DFT results

Task: estimate the DFT (PBE) result for WRu (space group R-3m).
Answer: DOS within ~0.4 eV of E<sub>F</sub> 0.950 states/eV per atom

Task: estimate the SevenNet-l3i5 (machine-learned potential) result for MgTc<sub>4</sub>O<sub>8</sub> (space group R-3m).
Answer: bulk modulus B 85 GPa